Task: estimate the r2SCAN+rVV10 result for Sn6SbAs2Te3 [C2/m].
Answer: density of states at the Fermi energy including spin-orbit interaction 0.53 per eV per atom

Task: estimate the r²SCAN result for Ti6IrZn [Amm2].
Answer: density of states at the Fermi energy including spin-orbit interaction 0.77 per eV per atom and cohesive energy with SOC 4.79 eV/atom

Task: estimate the r²SCAN result for Ti3Pt4Cu [Pmma].
Answer: density of states at the Fermi energy including spin-orbit interaction 0.46 per eV per atom and cohesive energy with SOC 5.66 eV/atom

Task: estimate the r²SCAN result for Ca2Rh3IrAs4 [P-4m2].
Answer: density of states at the Fermi energy including spin-orbit interaction 0.43 per eV per atom

Task: estimate the r²SCAN result for NbW5Mo4 [P4/mmm].
Answer: density of states at the Fermi energy including spin-orbit interaction 0.46 per eV per atom

Q: What does r²SCAN give for LiUAsN [P4/nmm]?
A: The density of states at the Fermi energy including spin-orbit interaction is 0.53 per eV per atom.

Q: What does r²SCAN give for Sc2TiAuN [P4/mmm]?
A: The density of states at the Fermi energy including spin-orbit interaction is 0.57 per eV per atom.

Q: What does r²SCAN give for SrAu2Sn2 [I4/mmm]?
A: The density of states at the Fermi energy including spin-orbit interaction is 0.34 per eV per atom.

Q: What does r²SCAN give for TiTa6Nb5 [Immm]?
A: The density of states at the Fermi energy including spin-orbit interaction is 1.35 per eV per atom and the cohesive energy with SOC is 6.78 eV/atom.

Q: What does r2SCAN+rVV10 give for La3SnO [P-1]?
A: The density of states at the Fermi energy including spin-orbit interaction is 0.53 per eV per atom.

Task: estimate the r²SCAN result for Sr2RuTaO6 [Fm-3m].
Answer: density of states at the Fermi energy including spin-orbit interaction 0.31 per eV per atom

Task: estimate the r²SCAN result for ScHfZn4 [F-43m].
Answer: density of states at the Fermi energy including spin-orbit interaction 0.51 per eV per atom and cohesive energy with SOC 2.96 eV/atom

Q: What does r²SCAN give for V2RhPt3 [Pmm2]?
A: The density of states at the Fermi energy including spin-orbit interaction is 0.71 per eV per atom and the cohesive energy with SOC is 5.53 eV/atom.

Task: estimate the r²SCAN result for In12GaBi3 [P4/mmm].
Answer: density of states at the Fermi energy including spin-orbit interaction 0.49 per eV per atom

Task: estimate the r²SCAN result for Hf2TaPt9 [P4/mmm].
Answer: density of states at the Fermi energy including spin-orbit interaction 0.52 per eV per atom and cohesive energy with SOC 6.42 eV/atom

Q: What does r²SCAN give for BaAu2Ga5 [C2/m]?
A: The density of states at the Fermi energy including spin-orbit interaction is 0.28 per eV per atom.

Q: What does r²SCAN give for B27 hafnium monoboride?
A: The density of states at the Fermi energy including spin-orbit interaction is 0.37 per eV per atom and the cohesive energy with SOC is 6.90 eV/atom.

Task: estimate the r²SCAN result for Np3Rh4P4 [Immm].
Answer: density of states at the Fermi energy including spin-orbit interaction 0.64 per eV per atom

Task: estimate the r2SCAN+rVV10 result for CoPtSb6 [C2/m].
Answer: density of states at the Fermi energy including spin-orbit interaction 0.41 per eV per atom

Task: estimate the r²SCAN result for HfTi5Ru4 [P4/mmm].
Answer: density of states at the Fermi energy including spin-orbit interaction 0.47 per eV per atom and cohesive energy with SOC 6.02 eV/atom

Task: estimate the r²SCAN result for MgPdAu6 [P-6m2].
Answer: density of states at the Fermi energy including spin-orbit interaction 0.36 per eV per atom

Task: estimate the r²SCAN result for Ru6Ga5Sb [Immm].
Answer: density of states at the Fermi energy including spin-orbit interaction 0.64 per eV per atom

Task: estimate the r²SCAN result for YAuSb2 [P4/nmm].
Answer: density of states at the Fermi energy including spin-orbit interaction 0.29 per eV per atom

Q: What does r2SCAN+rVV10 give for LiPaZrSe4 [Imma]?
A: The density of states at the Fermi energy including spin-orbit interaction is 0.57 per eV per atom.

Q: What does r2SCAN+rVV10 give for La4IrSeS2 [P2/m]?
A: The density of states at the Fermi energy including spin-orbit interaction is 0.59 per eV per atom.

Task: estimate the r²SCAN result for WNi2Rh3 [Cmmm].
Answer: density of states at the Fermi energy including spin-orbit interaction 0.77 per eV per atom and cohesive energy with SOC 5.53 eV/atom

Task: estimate the r²SCAN result for Sr2Au5Ga4 [Fmmm].
Answer: density of states at the Fermi energy including spin-orbit interaction 0.38 per eV per atom

Q: What does r²SCAN give for Cu3Au-type ScPt3?
A: The density of states at the Fermi energy including spin-orbit interaction is 0.73 per eV per atom and the cohesive energy with SOC is 5.95 eV/atom.

Q: What does r²SCAN give for HfMoIr6 [P4/mmm]?
A: The density of states at the Fermi energy including spin-orbit interaction is 0.33 per eV per atom.

Task: estimate the r²SCAN result for Ca2Au12Zn5 [R-3m].
Answer: density of states at the Fermi energy including spin-orbit interaction 0.34 per eV per atom

Q: What does r²SCAN give for SrPtZn2Al [Imm2]?
A: The density of states at the Fermi energy including spin-orbit interaction is 0.45 per eV per atom.

Q: What does r²SCAN give for TmPtP [P-6m2]?
A: The density of states at the Fermi energy including spin-orbit interaction is 0.35 per eV per atom.